First-principles data

DFT (r2SCAN) run on KAg3S2 in P-3m1 finished: volume = 27.4 Å³/atom
r2SCAN+U run on CsScMo2O8 (cesium scandium molybdate) in P-3m1 finished: net moment = 0.00 μB/atom
r2SCAN linear response, mean field run on MnFeGaSe4 in I-4, transition: Curie finished: mean-field Curie temperature by linear response = 745 K
DFT (r2SCAN) run on InSnI3 in Cmcm finished: volume = 40.5 Å³/atom
DFT (r2SCAN) run on Na2CaCu3O6 in P-1 finished: volume = 11.7 Å³/atom
DFT (r2SCAN) run on GePN3 in P2_1 finished: theoretical least direct gap = 4.57 eV
DFT-PBEsol run on CeMgF6 in Fm-3m finished: energy of formation = -3.62 eV/atom
DFT (r2SCAN) run on Li2RuTaO6 in Pc finished: largest atomic moment = 1.33 μB, magnetisation = 0.00 T, lead of parallel spins over the best other order = -133 meV per magnetic atom
DFT (r2SCAN) run on LiCaSiB7 in Pmc21 finished: volume = 11.3 Å³/atom
hybrid DFT (HSE06) run on Ca(BH4)2 (calcium borohydride) in P3_121 finished: theoretical band gap = 7.80 eV
DFT (r2SCAN) run on KTaS3 in Cmc21 finished: electronic permittivity by r2SCAN = 6.11
DFT (r2SCAN) run on LiLu2NbO6 in Pmn2_1 finished: density = 7.10 g/cm³